Computed values

We ran DFT (LDA) on Sr2WMoO6 (space group Fm-3m) and found that its magnetic moment is 0.0 μ_B/atom.
We ran DFT-r2SCAN on ordered Sr0.5Ca1.5ZnN2 (space group Amm2, no. 38) (-0.75% biaxial strain in the (001) plane) and found that its distance from strontium to the furthest atom in its first coordination sphere is 2.578 Å and its (001) out-of-plane strain is 0.319 %.
When ordered W0.5Mo0.5S1.5Se0.5 (space group P3m1, no. 156) is calculated with PBE+D3(BJ), the V/N is 18 Å³ per atom.
We ran DFT-PBE on CoPt3Ge4 (space group Pm, no. 6) (+0.8% biaxial strain in the (010) plane) and found that its length of lattice vector a is 5.653 Å, its b-axis lattice constant is 3.647 Å, its c lattice constant is 6.207 Å, its ρ is 12.13 g/cm^3, its mean NN distance is 2.458 Å and its minimum first-shell distance around Pt is 2.427 Å.
When orthorhombic Na2CrO4 (space group Cmcm) is calculated with DFT-r2SCAN (remark: doubtful), the lowest optical-branch frequency at the BZ center (negative for an imaginary mode) is 30.12 1/cm.
We ran LAK on SnSi7 (space group Amm2) and found that its computed smallest direct gap is 0.838 eV.
We ran MACE-MPA-0 (machine-learned potential) on KLaZrBiO6 (space group F-43m) (remark: without LO-TO splitting) and found that its highest Γ-point phonon frequency is 751 1/cm.
When CaMgTa2N4 (space group I-4m2, no. 119) (-2.25% biaxial strain in the (001) plane) is calculated with PET-OMat-S (machine-learned potential), the E_strained − E_unstrained is 21.54 meV atom⁻¹ and the average in-plane stress (tensile positive) is -14.62 GPa.
When ReSeTe (space group P-6m2) is calculated with PBE+D3(BJ), the V/N is 22 Å³ per atom.
We ran DFT-PBE on In5AlN6 (space group P3m1, no. 156) (+1.5% biaxial strain in the (0001) plane, other dimensions held) and found that its mean NN distance is 2.124 Å, its minimum first-shell distance around Al is 1.892 Å and its distance from aluminum to the furthest atom in its first coordination sphere is 2.110 Å.
When PtFeRu2O6 (space group Cmmm, no. 65) is calculated with PBE+U, the magnetic moment is 0.0 μ_B/atom.
We ran DFT (LDA) on a 2D sheet of SbVS4 and found that its electron work function is 5.7 eV.
When WMo2Si6 (space group C222, no. 21) (-0.75% biaxial strain in the (010) plane) is calculated with SevenNet-0 (machine-learned potential), the V/N is 14 Å³ per atom.
We ran DFT-PBEsol on PbTiO2Te (space group I4mm, no. 107) (at 10 GPa) and found that its relative change in volume ΔV/V0 is -9.214 %.
We ran revPBE on Zr4RuPt3Si4 (space group Pm, no. 6) (+1% uniaxial strain along [010]) and found that its computed band-gap energy is 0.0 eV.
When GaPO4 (space group Pnma) is calculated with rSCAN, the average electron effective mass is 0.43 m_0.